double perovskite ReBa2NaO6 | r2SCAN | band gap pressure coefficient 6.8 meV/GPa | theoretical derivative of the band gap with respect to ln V -0.64 eV | theoretical derivative of the smallest direct gap with respect to ln V -0.68 eV | B 93.9 GPa
ZnMnTi2O6 (R3) | r²SCAN+U | band gap pressure coefficient -18.0 meV/GPa | theoretical derivative of the band gap with respect to ln V 3.21 eV | theoretical derivative of the smallest direct gap with respect to ln V 3.28 eV | logarithmic derivative of the magnetic moment with respect to volume 0.08 | B 179 GPa
ZrAgGe2O7 (C2) | r2SCAN | band gap pressure coefficient 7.7 meV/GPa | theoretical derivative of the band gap with respect to ln V -1.05 eV | theoretical derivative of the smallest direct gap with respect to ln V -1.52 eV | logarithmic derivative of the magnetic moment with respect to volume -0.04 | B 137 GPa
NH4Ni(HCO2)Cl2 (C2/c) | r²SCAN+U+rVV10 | band gap pressure coefficient -27.1 meV/GPa | theoretical derivative of the band gap with respect to ln V 0.56 eV | theoretical derivative of the smallest direct gap with respect to ln V 0.44 eV | logarithmic derivative of the magnetic moment with respect to volume -0.01 | B 20.6 GPa